Ca2Pt2In in #71 / r²SCAN / compression modulus 83 GPa
PdB in I41/amd, on the lattice of CoB / PBEsol / compression modulus 816 GPa
Hg6S4SeTe in #156 / Stillinger-Weber (force field) / compression modulus 60 GPa
ScAgS2 in #156 / HSE06 / compression modulus 71 GPa